In3S4 [I41/amd], substitutional Cd on the In site (CdIn) (6-fold site), 1 in every 12 substituted
functional: DFT-r2SCAN
mean distance from the doped site to its 6 nearest neighbours: 2.707 Å
change in volume per atom: -0.613 %

BiAgFr2Cl6 [Fm-3m], substitutional Mg on the Bi site (MgBi), 1 in every 4 substituted
functional: DFT-r2SCAN
remark: doubtful: a reported test of magnetic order or of stability may not show what is said of it
mean distance from the doped site to its 6 nearest neighbours: 2.561 Å

NaH3PNO3 [P63], substitutional Ca on the Na site (CaNa), 1 in every 6 substituted
functional: DFT-r2SCAN
remark: doubtful
mean distance from the doped site to its 6 nearest neighbours: 2.355 Å

Ti2ZrHf5N4 [P1], substitutional F on the N site (FN) (next to 3 Hf, 2 Ti and 1 Zr), 1 in every 12 substituted
functional: DFT-r2SCAN
mean distance from the doped site to its 6 nearest neighbours: 2.291 Å
change in volume per atom: 0.798 %

MgB7 [C2/m], O substituting for B (site 1 of 5), 1 in 56
functional: DFT-r2SCAN
remark: doubtful: the result may have an error that comes from the set-up or the analysis
mean distance from the doped site to its 6 nearest neighbours: 1.952 Å

CrCaNaH6 [F-43m], substitutional Ni on the Cr site (NiCr), 1 in every 4 substituted
functional: DFT-r2SCAN
remark: doubtful
mean distance from the doped site to its 6 nearest neighbours: 1.528 Å

ramsdellite titania [Pnma], substitutional Ca on the Ti site (CaTi), 25% Ca doping
functional: DFT-PBEsol
mean distance from the doped site to its 6 nearest neighbours: 2.297 Å
change in volume per atom: 16.73 %

Pt5Pu [F-43m], substitutional Ni on the Pt site (NiPt) (6-fold site), 1 in every 20 substituted
functional: DFT-PBEsol
remark: not the ground state
mean distance from the doped site to its 6 nearest neighbours: 2.534 Å
change in volume per atom: -1.139 %

VKCs2Cl6 [Fm-3m], substitutional Hf on the vanadium site (Hf_V), 1 in every 4 substituted
functional: DFT-PBEsol
mean distance from the doped site to its 6 nearest neighbours: 2.433 Å
change in volume per atom: 2.378 %

TiS [P63/mmc], F substituting for S, 1 in 18
functional: DFT-r2SCAN
remark: doubtful: the result may have an error that comes from the set-up or the analysis
mean distance from the doped site to its 6 nearest neighbours: 2.620 Å

Au3Sb2 [P21/c], Cd substituting for Au (6-fold site), 1 in 18
functional: DFT-PBEsol
mean distance from the doped site to its 6 nearest neighbours: 2.853 Å
change in volume per atom: -1.048 %

Ca4LiB3N6 [Im-3m], substitutional Sb on the Ca site (SbCa), 12.5% Sb doping
functional: DFT-PBEsol
remark: doubtful: a label or description may not fit the structure that was computed
mean distance from the doped site to its 6 nearest neighbours: 2.562 Å

ZnPt9La3B2 [P-3m1], substitutional Cl on the B site (ClB), 1 in every 4 substituted
functional: DFT-r2SCAN
mean distance from the doped site to its 6 nearest neighbours: 2.833 Å
change in volume per atom: 6.399 %

Sn3Ge4Te7 [Cm], substitutional Pb on the Sn site (PbSn) (site 3 of 3), 1 in every 12 substituted
functional: DFT-PBEsol
mean distance from the doped site to its 6 nearest neighbours: 3.180 Å

Ba3P2O8 [R-3m], substitutional Sc on the Ba site (ScBa) (6-fold site), 8.33% Sc doping
functional: DFT-HSE06
remark: doubtful: the cells may differ in a second way, such as a distortion that only some of them made, so their differences needn't come from the stated change
mean distance from the doped site to its 6 nearest neighbours: 2.449 Å

MoNbN2 [P63/mmc], substitutional F on the N site (FN), 6.25% F doping
functional: DFT-r2SCAN
remark: doubtful: the cells may differ in a second way, such as a distortion that only some of them made, so their differences needn't come from the stated change
mean distance from the doped site to its 6 nearest neighbours: 2.340 Å

Ba4SbTe2Cl [I4/mmm], substitutional F on the Cl site (FCl), 1 in every 5 substituted
functional: DFT-r2SCAN
remark: doubtful: the result may have an error that comes from the set-up or the analysis
mean distance from the doped site to its 6 nearest neighbours: 3.396 Å

4H(a)-tantalum diselenide, substitutional Na on the Ta site (NaTa) (site 3 of 3), 1 in every 12 substituted
functional: r2SCAN+D3(BJ)
mean distance from the doped site to its 6 nearest neighbours: 3.012 Å
change in volume per atom: 3.320 %

InGaZnO4 [R3m], Li substituting for In, 1 in 4
functional: DFT-r2SCAN
remark: doubtful: the result may have an error that comes from the set-up or the analysis
mean distance from the doped site to its 6 nearest neighbours: 2.283 Å

NbBiBa2O6 [C2/c], substitutional Ge on the Bi site (GeBi), 1 in every 4 substituted
functional: DFT-r2SCAN
mean distance from the doped site to its 6 nearest neighbours: 2.126 Å
change in volume per atom: 0.218 %

beta-magnesium molybdate [C2/m], substitutional Se on the Mg site (SeMg) (site 1 of 2), 1 in every 8 substituted
functional: DFT-HSE06
mean distance from the doped site to its 6 nearest neighbours: 2.394 Å
change in volume per atom: 2.168 %

MnLaCsCl6 [P312], substitutional Bi on the Mn site (BiMn), 1 in every 6 substituted
functional: DFT-r2SCAN
mean distance from the doped site to its 6 nearest neighbours: 2.902 Å
change in volume per atom: -2.437 %

MoWTaN3 [P3], substitutional Ru on the Mo site (RuMo), 1 in every 6 substituted
functional: DFT-r2SCAN
remark: doubtful: the result may have an error that comes from the set-up or the analysis
mean distance from the doped site to its 6 nearest neighbours: 2.285 Å

Sn3Pb4S6Se [Cm], substitutional Au on the Pb site (AuPb) (site 1 of 4), 1 in every 12 substituted
functional: DFT-r2SCAN
remark: doubtful: the cells may differ in a second way, such as a distortion that only some of them made, so their differences needn't come from the stated change
mean distance from the doped site to its 6 nearest neighbours: 2.907 Å

Mo2CrCN2 [P-6m2], substitutional S on the N site (SN), 1 in every 8 substituted
functional: DFT-r2SCAN
mean distance from the doped site to its 6 nearest neighbours: 2.293 Å

2H-tin(IV) sulfide, substitutional B on the Sn site (BSn), 1 in every 9 substituted
functional: r2SCAN+D3(BJ)
mean distance from the doped site to its 6 nearest neighbours: 2.359 Å
change in volume per atom: -1.431 %

FeLa2LiO6 [R-3], substitutional Cd on the Fe site (CdFe), 1 in every 4 substituted
functional: DFT-r2SCAN
remark: not the ground state; doubtful
mean distance from the doped site to its 6 nearest neighbours: 2.056 Å

Ba2KO6I [R-3], substitutional Cs on the K site (CsK), 1 in every 4 substituted
functional: DFT-r2SCAN
mean distance from the doped site to its 6 nearest neighbours: 2.912 Å
change in volume per atom: 3.779 %

NbMoSe2Te2 [P-6m2], Fe substituting for Nb, 1 in 4
functional: r2SCAN+rVV10
remark: doubtful: a missing or small moment may come from starting with too little spin, or none
mean distance from the doped site to its 6 nearest neighbours: 2.484 Å
change in volume per atom: -1.636 %

majindeite (Mo3Mg2O8), substitutional La on the Mo site (LaMo), 1 in every 6 substituted
functional: DFT-r2SCAN
remark: doubtful: a label or description may not fit the structure that was computed
mean distance from the doped site to its 6 nearest neighbours: 2.409 Å

tungstic oxide [P212121], substitutional Mo on the W site (MoW), 1 in every 8 substituted
functional: DFT-PBEsol
mean distance from the doped site to its 6 nearest neighbours: 1.921 Å

anti-ReO3-type sodium nitride, substitutional P on the N site (PN), 1 in every 8 substituted
functional: DFT-r2SCAN
mean distance from the doped site to its 6 nearest neighbours: 2.668 Å
change in volume per atom: -2.412 %